Crystal, Space group, Case, Theory, Minimum optical phonon frequency ω_min at the Γ point (imaginary modes negative) [1/cm]
Ag2CuSn, P3m1, -, PET-OMat-S (machine-learned potential), 44.39
orthorhombic Y2Al3, Cmcm, -, DFT (PBEsol), 74.20
orthorhombic MnPt6Ni5, Immm, -, PET-OMat-S (machine-learned potential), 81.34
MgSnPAs, I212121, -, PET-OMat-S (machine-learned potential), 74.65
rhombohedral Li4Zn3, R-3m, input structure in space group C2/m, DFT (PBEsol), 97.74
orthorhombic Ni2Ag2Sn3, Amm2, -, DFT (PBEsol), 36.92
tetragonal Ir5Ag, P4/mmm, -, GAM, 53.05
C5H4N2O3S2, P-1, -, PET-MAD-S 1.6+D3(BJ) (machine-learned potential), 59.53